DFT results

formula; case; functional; remark; segregation energy from the same sort of site in bulk Al₃Sc (negative if bound) at the most stable site [eV]
L12 Al₃Sc Σ5 (210)[001] symmetric tilt boundary with W replacing Al; areal solute density 0.89 atoms/nm²; RPBE; not checked against measurements; -0.74